Calculated properties

With r²SCAN+U, we obtain for BaCrF7 (space group P21/c) a net magnetization of 0.22 μB per atom.